DFT results

Formula	Space group	Case	Method	Remark	Result
AgAl6	R-3	-	LDA	-	DOS near EF (about ±0.4 eV) 0.379 states/eV per atom
HgTeWO6	#113	-	GGA-PBE	-	hole effective mass (harmonic mean over directions) 1.712 mₑ; arithmetic mean of the Voigt and Reuss shear moduli 19.12 GPa; Hill-averaged Young's modulus 49.70 GPa; c11 100.0 GPa; c12 58.07 GPa
GeSiCSn	#156	(11-20) surface plane, d_slab = 5.6 Å	GGA-PBE	-	DOS near EF (about ±0.2 eV) 0.333 states/eV per atom
cristobalite-like boron orthophosphate	-	Si replacing B (Si_{B}), 1 out of 5	PET-OMat-S (machine-learned potential)	-	energy of substitution 1.28 eV
WMoS3Te	#156	neutral S vacancy defect (Vac_{S}) (site 5 of 6), 36 atoms per supercell, pure elements as reference	SevenNet-0+D3(BJ) (machine-learned potential)	-	ΔEf 3.54 eV
FeB-type titanium monosilicide	-	(1 0 0) surface plane, d_slab = 12.8 Å	LDA	-	DOS near EF (about ±0.2 eV) 0.537 states/eV per atom
C38-type manganese aluminum germanide	-	(1 0 0) surface plane, d_slab = 9.6 Å	LDA	-	DOS near EF (about ±0.2 eV) 0.594 states/eV per atom; spin polarization near the Fermi level -18.80 %; maximum atom-resolved spin moment 2.465 Bohr magnetons
Cd4S3Te	#166	Ga replacing Cd (Ga_{Cd}) (next to 6 S), 1 out of 16	r²SCAN	-	a 3.954 Å; cell length c 39.06 Å; average distance from the dopant site to its 6 nearest neighbors 2.634 Å; relative change in volume per atom -0.416 %
Ga3Al2P4As	#8	-	GGA-PBEsol	-	a 12.89 Å; cell length b 3.888 Å; cell length c 9.515 Å
Cd3Se2Te	#156	(11-20) surface plane, d_slab = 8.8 Å	TPSS	-	electron affinity χ 4.03 eV
Mn3FeCo4B4	#38	-	PET-OMat-S (machine-learned potential)	-	cell volume per atom 8.8 Å³/atom
ScInGaAlO6	#8	-	r2SCAN+D3(BJ)-ATM	doubtful: the cell and its end members may not have kept one structure	enthalpy of mixing ΔH_mix from the Cm end members ScGa2AlO6 and ScIn2AlO6 41.82 meV atom⁻¹
zirconium titanate (ZrTiO4)	#88	neutral Zr vacancy defect (Vac_{Zr}), 24 atoms per supercell, pure elements as reference	GGA-PBEsol	-	ΔEf 16.42 eV
r-BN	R3m	sheet, 2 layers	TPSS	-	hole effective mass (harmonic mean over directions) 1.305 mₑ
GaAl2As2Sb	#156	-	LDA	doubtful: it includes the strain energy of another functional's geometry	heat of formation -0.29 eV/atom
CsRbTi4C2P2	#107	-	GGA-PBEsol	-	ρ 3.544 g/cm^3; mean distance to the closest neighbouring atom 2.356 Å; a 5.717 Å; cell length c 14.21 Å; average Rb nearest-neighbor distance 3.092 Å; average Cs nearest-neighbor distance 3.089 Å